Calculated properties

We ran r2SCAN with HSE06's shift on a-B0.5Y0.32Al0.18O1.091N0.273 (remark: a learned potential made the glass) and found that its calculated band gap energy by the Tauc method is 4.93 eV and its refractive index at 633 nm is 1.823. We ran r2SCAN with HSE06's shift on amorphous Ti75Ba25 oxide (remark: a learned potential made the glass) and found that its calculated band gap energy by the Tauc method is 4.38 eV and its refractive index at 633 nm is 2.174. We ran r2SCAN with HSE06's shift on a-P15As5Se80 (remark: a learned potential made the glass; this method failed a lab check: Tauc gap, between like materials) and found that its calculated band gap energy by the Tauc method is 1.48 eV. We ran r2SCAN with HSE06's shift on amorphous Ge25Te40Se35 (remark: a learned potential made the glass; this method failed a lab check: Tauc gap, between like materials) and found that its calculated band gap energy by the Tauc method is 0.893 eV. We ran r2SCAN with HSE06's shift on amorphous 69.1SiO2–23.5B2O3–7.4CaO (mol%) (remark: a learned potential made the glass) and found that its calculated band gap energy by the Tauc method is 7.68 eV and its refractive index at 633 nm is 1.470. We ran r2SCAN with HSE06's shift on amorphous Si71Zr17Ba12 oxynitride with 50% N (remark: a learned potential made the glass) and found that its calculated band gap energy by the Tauc method is 3.83 eV and its refractive index at 633 nm is 1.933. When a-Ge25Te45Se30 is calculated with r2SCAN with HSE06's shift (remark: a learned potential made the glass; this method failed a lab check: Tauc gap, between like materials), the calculated band gap energy by the Tauc method is 0.884 eV. When a-Si0.68Ca0.2B0.12O0.535N0.803 is calculated with r2SCAN with HSE06's shift (remark: a learned potential made the glass), the calculated band gap energy by the Tauc method is 4.80 eV and the refractive index at 633 nm is 1.844.